Simulation summary

r2SCAN meta-GGA predicts that α-O$_8$Pb$_3$V$_2$ (space group C2, no. 5) has a calculated density of 7.11 g/cm^3, an energy above the convex hull of competing phases of -4 meV atom⁻¹ and a cohesive energy of 5.19 eV/atom.